We ran PBEsol ΔSCF on r2SCAN geometries on the aluminum-boron pair (AlSi–BC) in 4H-SiC (4H polytype, charge 0, on the C site with 4 Si at 1.89 Å and the Si site with 4 C at 1.89 to 1.90 Å, atom: Si with 3 C at 1.87 to 1.93 Å and 1 B at 1.93 Å, 1.9 Å from the defect) (remark: such values missed their lab check; the frozen core may make Si's shifts 10 to 20% too large) and found that its Si 2p core-level shift relative to the same site in the perfect crystal is -0.48 eV and its ΔE_B(Si 2p) relative to the perfect-crystal Si site average is -0.46 eV. We ran HSE06 ΔSCF on an added Si atom (bonded to 4 Si at 2.15 to 2.17 Å; 3.7 Å into the 4H-SiC from the interface) at Si on C's site (charge 0; 3.7 Å into the 4H-SiC from the interface) in a stack of SiO₂/4H-SiC(112̄0) (remark: atoms' shifts narrowly missed their lab check; one small model of the interface; the frozen core made Si's shifts 12% too large in test molecules) and found that its Si 2p binding energy minus its average over interior sites of the 4H-SiC without the defect is -3.00 eV. We ran r2SCAN ΔSCF on HSE06 geometries on a Si atom (bonded to 4 N at 1.71 to 1.84 Å; 3.1 Å from the defect's centre; 6.9 Å into the amorphous Si3N4 from the other interface) at an N vacancy (charge -2; spin moment 1 μB; 4.6 Å into the amorphous Si3N4 from the interface) in a stack of SiO₂/Si₃N₄ (remark: atoms' shifts narrowly missed their lab check; one small model of the interface; the mean of any spin-split line; atoms move off their sites; the frozen core made Si's shifts 12% too large in test molecules) and found that its Si 2p chemical shift relative to the same atom in the absence of the defect is -1.31 eV.